Within DD-PBE0 on HSE06 geometries, the (S_N + V_Al) complex in wurtzite aluminium nitride in #186 (charge +1, spin 3/2, about Cs symmetry, nucleus: Al with 4 N at 1.88 to 1.89 Å, 1.88 Å from the atom with the most spin, mean of 2 alike, the higher in isotropic coupling's size of 2 such) (remark: the ground state is unsure) is found to have a ²⁷Al quadrupolar coupling constant of -2.74 MHz and an atomic spin population (Voronoi partitioning) of -0.001 electrons.